reaction CH3OH* → CH3* + OH* on Ru(10-15) precovered with 0.6 cymene per nm², 1.69 nm² cell, cymene: p-cymene
functional: rev-vdW-DF2
remark: this method missed its lab check on clean surfaces' barriers; the search may have missed a lower arrangement of the layer
ETS − EIS, with the adsorbed reactant as initial state: 1.51 eV
reverse activation energy relative to the separately adsorbed products: 2.87 eV
TS energy vs. gas-phase reactant: 0.57 eV